Calculations on N3NbTa2 (#143) (-2.4% uniaxial deformation along [11-20]) with r2SCAN meta-GGA yield an a-axis lattice constant of 5.218 Å, a length of lattice vector c of 5.844 Å, a mass density of 12.17 g/cm^3, an average nearest-neighbour interatomic distance of 2.071 Å, a shortest Nb–neighbor distance in the first coordination shell of 2.027 Å and a largest Nb–ligand distance in the first coordination shell of 2.186 Å.